First-principles data

Crystal, Symmetry, Functional, Remark, Excess enthalpy over a mechanical mixture of F-43m BP and F-43m GaP [meV per atom]
BGaP2, P-4m2, SevenNet-0 (machine-learned potential), doubtful: the cell and its end members may not have kept one structure, 179.4